Simulation summary

Formula	System	Theory	Remark	Bond dissociation energy at 0 K [eV]
Mo(O₂CH)₃ → Mo(O₂CH)₂ + O₂CH (gas phase)	-	PBE0-D3(BJ)//ωB97X-D3(BJ)	not checked against measurements	3.95
gas-phase dissociation YMeCl2 → YMeCl + Cl	-	B2GP-PLYP-D3(BJ)//ωB97X-D3(BJ)	not checked against measurements	5.29
the gas-phase dissociation HNEtMe → NHEt + CH3	parent molecule: ethylmethylamine	B2GP-PLYP-D3(BJ)//ωB97X-D3(BJ)	not checked against measurements	3.33
gas-phase dissociation nacnac → CH3NCCHC(CH3)NCH3 + CH3	parent molecule: the neutral radical of the N,N'-dimethyl-2,4-pentanediiminato ligand	ωB97M-V//ωB97X-D3(BJ)	not checked against measurements	1.72
gas-phase bond fission of ZrCl₂ yielding ZrCl + Cl	-	CCSD(T)//ωB97X-D3(BJ)	not checked against measurements; a ground state's spin is unsure	5.45
gas-phase dissociation 4-NCC6H4NH2 → C7H4N (SMILES N#Cc1cc[c]cc1) + NH2	parent molecule: 4-aminobenzonitrile	CCSD(T)//ωB97X-D3(BJ)	not checked against measurements	4.50
the gas-phase dissociation Mo(NtBu)2Me2 → Mo(NtBu)Me2 + NtBu	-	PBE0-D3(BJ)//ωB97X-D3(BJ)	not checked against measurements; the double hybrid and the other functionals disagree	4.94
gas-phase dissociation BH2(vinyl) → BH2 + C2H3	-	B2GP-PLYP-D3(BJ)//ωB97X-D3(BJ)	not checked against measurements	4.97
gas-phase dissociation SiCp → Si + Cp	-	ωB97M-V//ωB97X-D3(BJ)	not checked against measurements	3.08
gas-phase dissociation SiH2(NHMe2) → SiH2 + HNMe2	-	PBE0-D3(BJ)//ωB97X-D3(BJ)	not checked against measurements	1.51
gas-phase dissociation InCl3(NMe3) → InCl3 + NMe3	-	PBE0-D3(BJ)//ωB97X-D3(BJ)	not checked against measurements	1.52
gas-phase bond fission of WOS yielding WS + O	-	PBE0-D3(BJ)//ωB97X-D3(BJ)	not checked against measurements; a ground state's spin is unsure	7.03
the gas-phase dissociation (CF3)2C=CH2 → CF3CCH2 + CF3	parent molecule: hexafluoroisobutene	ωB97M-V//ωB97X-D3(BJ)	not checked against measurements	4.61
gas-phase dissociation Zr(NH2)3(NMe2) → Zr(NH2)3 + NMe2	-	r2SCAN-D4//ωB97X-D3(BJ)	not checked against measurements	3.48
gas-phase bond fission of GeH₃I yielding GeH₃ + I	-	ωB97M-V//ωB97X-D3(BJ)	not checked against measurements	2.74
the gas-phase dissociation pyrazine → C4H3N2 (SMILES [c]1cnccn1) + H	-	CCSD(T)//ωB97X-D3(BJ)	not checked against measurements	4.59
gas-phase dissociation OtBu → Me2CO + CH3	parent molecule: tert-butoxyl radical	B2GP-PLYP-D3(BJ)//ωB97X-D3(BJ)	not checked against measurements	-0.02
the gas-phase dissociation NEt → C2H5 + N	parent molecule: ethylnitrene	CCSD(T)//ωB97X-D3(BJ)	not checked against measurements	2.99
the gas-phase dissociation W(OH) → W + OH	-	CCSD(T)//ωB97X-D3(BJ)	not checked against measurements; includes a large, rough spin-orbit shift; a ground state's spin is unsure	4.48
gas-phase bond fission of GeH₂Br yielding GeHBr + H	-	PBE0-D3(BJ)//ωB97X-D3(BJ)	not checked against measurements	1.92
gas-phase bond fission of ZrH₃(SH) yielding ZrH₂(SH) + H	-	CCSD(T)//ωB97X-D3(BJ)	not checked against measurements	3.06
the gas-phase dissociation MoOCl(NEtMe) → MoCl(NEtMe) + O	-	PBE0-D3(BJ)//ωB97X-D3(BJ)	not checked against measurements; a ground state's spin is unsure	6.33
gas-phase bond fission of WOBr₄ yielding WBr₄ + O	-	B2GP-PLYP-D3(BJ)//ωB97X-D3(BJ)	not checked against measurements	6.21
gas-phase dissociation BBr3(PMe3) → BBr2(PMe3) + Br	-	ωB97M-V//ωB97X-D3(BJ)	not checked against measurements	3.91